Computed values

transition-state theory on RPBE//r2SCAN+rVV10 predicts that the reaction O-H* + SiH2I2 → O-SiHI2* + H2 (first ligand exchange) on OH-covered a-SiO<sub>2</sub> with 4.1 OH sites per nm² (1.45 nm² cell) (remark: r2SCAN+rVV10 missed its lab check on barriers; a lower path may exist; one patch of a glass that a learned potential made) has a log10 of the barrier-crossing rate in s⁻¹ per vacant site from the gas phase at 100 °C and 1 Torr of -21.2, a log10 of the barrier-crossing rate in s⁻¹ per vacant site from the gas phase at 200 °C and 1 Torr of -16.8, a log10 of the barrier-crossing rate in s⁻¹ per vacant site from the gas phase at 300 °C and 1 Torr of -14.0 and a log10 of the barrier-crossing rate in s⁻¹ per vacant site from the gas phase at 400 °C and 1 Torr of -11.9.

transition-state theory on r2SCAN+rVV10 predicts that the reaction Si3H8(g) → SiH(SiH3)2* + H* (dissociative adsorption) at two bonded surface atoms (bare Si and bare Si) on otherwise H-passivated Si(110) surface (1.25 nm² cell) (remark: this method missed its lab check on barriers) has a log10 r (r in s⁻¹ per free site), from the gas phase at 1 Torr and 400 °C of 1.9, a log10 r (r in s⁻¹ per free site), from the gas phase at 1 Torr and 600 °C of 1.6, a log10 r (r in s⁻¹ per free site), from the gas phase at 1 Torr and 800 °C of 1.5, a log10 r (r in s⁻¹ per free site), from the gas phase at 1 Torr and 1000 °C of 1.4, a log10 k (s⁻¹) for barrier crossing from the adsorbed state, 400 °C of 10.0 and a log10 k (s⁻¹) for barrier crossing from the adsorbed state, 600 °C of 10.6.

transition-state theory on rev-vdW-DF2//r2SCAN+rVV10 gives the reaction SiH2Cl2(g) + H* → SiH2Cl* + HCl(g) (exchange with a surface group; the two bonds swap partners) at a surface Ge atom on Ge(110):H (1.36 nm² cell) (remark: not checked against measurements) a log10 r (r in s⁻¹ per free site), from the gas phase at 1 Torr and 300 °C of -13.5, a log10 r (r in s⁻¹ per free site), from the gas phase at 1 Torr and 400 °C of -11.2, a log10 r (r in s⁻¹ per free site), from the gas phase at 1 Torr and 500 °C of -9.4, a log10 k (s⁻¹) for barrier crossing from the adsorbed state, 300 °C of -4.6, a log10 k (s⁻¹) for barrier crossing from the adsorbed state, 400 °C of -2.1 and a log10 k (s⁻¹) for barrier crossing from the adsorbed state, 500 °C of -0.2.

transition-state theory on RPBE//r2SCAN+rVV10 predicts that the etch step CCl4(g) → CCl3 (near the surface, with no covalent bond to it) + Cl (on 1 Hf), where the CCl3 is held as a cation (CCl4 breaking its C-Cl bond) on bare a-HfO<sub>2</sub> (1.19 nm² cell) (remark: not checked against measurements; one patch of a glass that a learned potential made) has a log10 r (r in s⁻¹ per free site) from the gas phase at 1 Torr, 250 °C of -5.4 and a log10 r (r in s⁻¹ per free site) from the gas phase at 1 Torr, 600 °C of -2.3.

transition-state theory on RPBE//r2SCAN+rVV10 predicts that the reaction PH3(g) → PH2* + H* (dissociative adsorption) at the two atoms of one dimer (bare Si and bare Si) on clean Si(001)-(2×1) with one Ge atom in the nearest equivalent top-layer site not bonded to the reaction site (2.36 nm² cell) (remark: r2SCAN+rVV10 missed its lab check on barriers) has a log10 r (r in s⁻¹ per free site), from the gas phase at 1 Torr and 600 °C of 2.1, a log10 r (r in s⁻¹ per free site), from the gas phase at 1 Torr and 800 °C of 2.2 and a log10 r (r in s⁻¹ per free site), from the gas phase at 1 Torr and 1000 °C of 2.3.

transition-state theory on HSE06-D3(BJ)//r2SCAN+rVV10 with a CCSD(T) cluster correction gives the etch step (*N)SiF3 + H2O(g) → *NH + SiF3(OH)(g) (H2O breaking the last Si-N back bond; once the site has reacted with 2 HF) on β-Si<sub>3</sub>N<sub>4</sub>(0001) with a mixed termination of 6.0 OH nm⁻² and 6.0 NH nm⁻² (1.50 nm² cell) (remark: r2SCAN+rVV10 missed its lab check on barriers; the surface is metastable, as it has a lower form) a log₁₀ of the barrier-crossing rate (s⁻¹ per free site) from the gas phase at 25 °C and 1 Torr of -17.8, a log₁₀ of the barrier-crossing rate (s⁻¹ per free site) from the gas phase at 250 °C and 1 Torr of -9.5, a log₁₀ of the barrier-crossing rate (s⁻¹ per free site) from the gas phase at 600 °C and 1 Torr of -5.0, a log₁₀ of the surface reaction rate constant k (s⁻¹) from the adsorbed state at 25 °C of -15.6, a log₁₀ of the surface reaction rate constant k (s⁻¹) from the adsorbed state at 250 °C of -3.9 and a log₁₀ of the surface reaction rate constant k (s⁻¹) from the adsorbed state at 600 °C of 2.3.

transition-state theory on rev-vdW-DF2//r2SCAN+rVV10 predicts that the reaction Ge2H6(g) → GeH3* + GeH3* (dissociative adsorption; GeH3 goes to the Si atom and GeH3 to the C atom) at the two atoms of one dimer (bare Si and bare C) on otherwise H-saturated Si(001)(2×1) (2.36 nm² cell) (remark: r2SCAN+rVV10 missed its lab check on barriers) has a log10 r (r in s⁻¹ per free site), from the gas phase at 1 Torr and 400 °C of 0.6, a log10 r (r in s⁻¹ per free site), from the gas phase at 1 Torr and 600 °C of 0.9, a log10 r (r in s⁻¹ per free site), from the gas phase at 1 Torr and 800 °C of 1.2, a log10 r (r in s⁻¹ per free site), from the gas phase at 1 Torr and 1000 °C of 1.3, a log10 k (s⁻¹) for barrier crossing from the adsorbed state, 400 °C of 8.7 and a log10 k (s⁻¹) for barrier crossing from the adsorbed state, 600 °C of 9.5.

transition-state theory on RPBE//r2SCAN+rVV10 predicts that the etch step *Al + *OH + HF(g) → *Al-F + H2O(g) (HF turning OH into H2O) on hydroxylated (0001) surface of α-Al<sub>2</sub>O<sub>3</sub> with a bridging OH density of 15.3 nm⁻² (1.37 nm² cell) (remark: not checked against measurements; a lower path may exist) has a log10 r (r in s⁻¹ per free site) from the gas phase at 1 Torr, 250 °C of -6.4, a log10 r (r in s⁻¹ per free site) from the gas phase at 1 Torr, 600 °C of -2.6, a log10 k (k in s⁻¹) at 25 °C, starting from the adsorbed state of -12.1, a log10 k (k in s⁻¹) at 250 °C, starting from the adsorbed state of -1.2 and a log10 k (k in s⁻¹) at 600 °C, starting from the adsorbed state of 4.6.